Task: estimate the r²SCAN result for V12IrSi3 [Pmmm, no. 47].
Answer: states at the Fermi level 0.96 per eV per atom